Simulation summary

r²SCAN predicts that S diffusion along the coincidence interface of Ir(111) with N-terminated wurtzite AlN(000-1) (4:3 lattice match, 30° rotation, strains of 1% and 1% in AlN) (remark: this method missed its lab check; an idealized interface) has a relative stability of substitutional S (energy above the lowest-energy S state there) of 0.45 eV and an excess energy of interstitial or interstitialcy S over the most favorable S state there of 0.00 eV.
r²SCAN gives S diffusion along the coincidence interface of Rh(111) with bcc Ta(110) (matched at 6:5 surface cells, rotated by 19.5°, Ta strained by -0.4% and -2.4%) (remark: this method missed its lab check; an idealized interface) a relative stability of substitutional S (energy above the lowest-energy S state there) of 0.00 eV.
r²SCAN gives S transport along the coincidence interface of Rh(111) with SiO2(0001) (α-quartz, O-terminated) (13:4 lattice match, 13.9° rotation, strains of -1.5% and -1.5% in SiO2) (remark: this method missed its lab check; an idealized interface) a relative stability of substitutional S (energy above the lowest-energy S state there) of 0.01 eV, an energy of the S_Rh–V_Rh pair relative to the most stable S state there of 0.00 eV and an excess energy of interstitial or interstitialcy S over the most favorable S state there of 0.69 eV.
GGA-PBEsol predicts that grain-boundary diffusion of S in the Σ9 (114)[1-10] symmetric tilt boundary of bcc Mo (remark: the same calculation in r2SCAN missed its lab check) has a relative stability of substitutional S (energy above the lowest-energy S state there) of 0.25 eV, an energy of the S_Mo–V_Mo pair relative to the most stable S state there of 1.71 eV and an excess energy of interstitial or interstitialcy S over the most favorable S state there of 0.00 eV.